| crystal | functional | remark | distance to the nearest H atom (at the easiest hop's saddle) [Å] | height above the clean surface's outermost atom (at the easiest hop's saddle) [Å] | Bader charge (at the easiest hop's saddle) [e] | magnitude of its Hirshfeld spin moment (at the easiest hop's saddle) [μB] |
|---|---|---|---|---|---|---|
| a single Pt adatom on Ru(0001), with a full layer of H in fcc hollows | r2SCAN+rVV10 | a lower site may have been missed | 1.75 | 1.08 | -0.16 | 0.00 |